crystal, system, theory, remark, energy relative to AbC AccA stacking [meV per unit cell], interlayer gap Δz between the interfacial atomic planes [Å], ΔV (top vacuum − bottom vacuum) [mV], wavenumber of the rigid-layer shear mode [1/cm], layer-breathing mode (LBM) frequency for rigid layers [1/cm], areal density of electrons transferred from the bottom to the top layer [×10¹² cm⁻²]
bilayer of GaSe-type GaInS2 (S-In-Ga-S from the bottom) on HfSe2 in AbC BaaB stacking, "sites lettered from the bottom, anions in capitals, strained to a common lattice", r²SCAN+rVV10, not checked against measurements, 11.90, 3.171, 324.7, 11.5, 26.4, 1.75